* cubic NaTh3 (#221): PET-OMat-S (machine-learned potential) ΔHf 0.4 eV/atom
* orthorhombic TiPdSi2 (#26), neutral vacant titanium site, 32-atom cell: optB88-vdW N(E) within ~0.4 eV of EF 0.458 states/eV per atom
* PtSn, film, in (10-10) orientation,, about 7 Å thick, with Ge for the outermost Sn: optB88-vdW computed VBM–CBM gap 0.0 eV
* NbMnGe4, film, in (100) orientation,, about 8 Å thick ({001} on the underlying tetragonal axes), with Pb for the outermost Ge: DFT-PBE vacuum work function 4.2 eV
* SnS2 (I-42d), (110) surface, 6.1 Å film: HSE06@PBE electron affinity χ 5.1 eV [experiment: SnS2 (P-3m1): electron affinity 4.16 eV (single crystal, 300 K, slight surface contamination, possible band bending, XPS and IPES)]
* trigonal Ge3N4 (#159), neutral vacant germanium site (site 1 of 2), 28-atom cell: DFT (LDA) net spin magnetization integrated over the cell 3.988 μ_B, largest local spin magnetic moment μ_spin 0.699 μ_B
* rhombohedral In4NP3(11-20) surface (#160), 6.1 Å film: DFT-r2SCAN (remark: doubtful: it includes the strain energy of another functional's geometry) surface energy 0.7 J/m^2
* anatase HfO2(110) surface, 7.0 Å film: DFT-PBEsol average nearest-neighbor distance ⟨dNN⟩ 1.976 Å, vertical distance between the film's topmost and bottommost nuclei 5.821 Å, closest atom–atom distance 1.919 Å